With r2SCAN+rVV10, we obtain for the (40-1) surface of Ag8Cd3HfGe4Te12Se4 (Cm) a surface energy of 0.36 J/m2.
With the study of adsorption in BEEF-vdW (on RPBE's structures), we obtain for a FeB-type TiSi(210) slab a spread of the adsorption energy of OH over BEEF-vdW's ensemble of 0.23 eV, a spread of the adsorption energy of Cl over BEEF-vdW's ensemble of 0.20 eV and a spread of the adsorption energy of Cl less that of OH over BEEF-vdW's ensemble of 0.06 eV.
Calculations on a MgZn2-type ZrTc2(10-11) slab with r2SCAN yield a surface energy of 2.69 J/m2.
Calculations on a Mo3 W1(110) slab (Fm-3m, #225) with LDA yield a work function of 4.89 eV.
With r2SCAN+rVV10, we obtain for a hexagonal close-packed Y(0001) slab a work function of 3.40 eV. Experimentally, Y (P63/mmc) has a work function of 2.95 eV (zero-temperature intercept of linear fit in T).
With HSE06, we obtain for andalusite-type Al2GeO5 a calculated least direct gap of 5.70 eV.
With r2SCAN+rVV10, for its lowest face, we obtain for Y5P4S (I4/m) a surface energy of 0.96 J/m² and a work function of 3.33 eV.
Calculations on NaTbCdTe3 (Cmcm) with HSE06 (remark: 4f levels left out) yield a calculated band gap of 2.06 eV.
Calculations on Mn7Sb10O18I8 (P-1) with r2SCAN+U+rVV10 yield a calculated band gap of 2.25 eV.
With r2SCAN+rVV10, against HSE06's band edges, we obtain for the Ge_Se defect in Cd1 Se1 Te4 Zn4 (Imm2, #44) a defect's donor level, below the conduction-band bottom of 1.79 eV, a defect's acceptor level, above the valence-band top of 0.75 eV and a defect's deepest level, from the nearer band edge of 0.75 eV.
With r2SCAN, we obtain for Cd1 Nb1 Pt6 (P4/mmm, #123) a volume of 15.8 Å³/atom.
With r2SCAN+rVV10, we obtain for an O8 W2 Zr1(210) slab (P2_13, #198) (remark: a learned potential puts a cut that couldn't be used 0.22 J/m² lower) a semilocal electron affinity of 4.44 eV and a semilocal ionisation energy of 8.60 eV.
With r2SCAN, we obtain for a B1 N2 Zr4(130) slab (Cmmm, #65) a surface energy of 2.22 J/m2.
Calculations on a Ge1 Si7 Ti4(23-1) slab (P-1, #2) with r2SCAN+rVV10 yield a surface energy of 1.79 J/m2.
With r2SCAN, we obtain for Al6 W1 Zr1 (C2/m, #12) a bulk modulus of 133 GPa.
With r2SCAN, we obtain for As3 In5 Se3 (Pmm2, #25) an energy of the cheapest swap of two unlike atoms of 2.91 eV.
With r2SCAN+rVV10, we obtain for ilmenite-type TiSnO3 (R-3, #148) an energy of formation of -2.60 eV/atom.
Calculations on CrRu3 (P63/mmc) with r2SCAN yield a density of 11.00 g/cm³, an energy above competing phases of 41 meV/atom, a cohesive energy of 5.55 eV/atom and a states at Fermi level of 0.76 per eV per atom.
Calculations on Er1 Na1 O6 Ti2 (Pmn2_1, #31) with r2SCAN yield a density of 5.85 g/cm³ and an energy above competing phases of -4 meV/atom.
With r2SCAN, we obtain for orthorhombic Lu2Mo3O12 an energy of a vacancy of O in a face of 4.49 eV.
Calculations on Ag2 Ge1 Hg1 S3 Se1 (Cm, #8) with G₀W₀@r2SCAN (with r2SCAN's spin-orbit coupling added) yield a calculated least direct gap by G0W0 with spin-orbit coupling of 0.99 eV and a calculated excess of the least direct gap over the band gap by G0W0 with spin-orbit coupling of 0.00 eV.
With HSE06, we obtain for Fe7Ti5O18 (P1) a calculated band gap of 0.99 eV.
With r2SCAN+rVV10, we obtain for the (310) surface of EuRh3B (Pm-3m) a work function of 3.88 eV.
Calculations on O6 Ti1 V2 (Cm, #8) with HSE06 yield a volume of 10.8 Å³/atom.